| Compound | System | Method | Remark | IR intensity increase ΔI per cell, as one line of the same peak height [km/mol] |
|---|---|---|---|---|
| zinc-blende ZnS(110) with 1 ML of H2S (one per surface Zn), one-third dissociated into SH and H | gain peak (mostly the S-H stretch of hydrogen-bonded SH2 bonded to Zn; the lower in wavenumber of 2 such) in the infrared difference spectrum (after less before, reacting groups only, field normal to the surface, 20 cm-1 line width) of the step S-H* + MoO2Cl2 → S-MoO2Cl* + HCl, 1.2 nm² cell | r²SCAN+rVV10 | not checked against measurements; the product may have lower forms | 21 |